According to MACE-MPA-0+D3(BJ) (machine-learned potential), Sn4GeSe10 (space group P-3m1) has a volume of 24.9 Å³/atom.

At the WC level, ordered Ge<sub>0.25</sub>Si<sub>0.75</sub>O<sub>2</sub> (space group #150) (P321 order with 50% unlike pairs) (remark: doubtful: it includes the strain energy of another functional's geometry) shows an energy relative to the P3 order of 0.013 meV/atom.

At the PBEsol level, Al<sub>5</sub>GaZr<sub>6</sub> (space group #12) shows a density of 5.577 g/cm³, a mean distance to the nearest neighbour of 2.937 Å, a lattice constant a of 8.531 Å, a lattice constant b of 8.213 Å, a lattice constant c of 6.736 Å and a β of the conventional cell of 108.4 °.

According to PBE, InKTe<sub>2</sub> (space group #140) has a calculated band gap of 1.00 eV.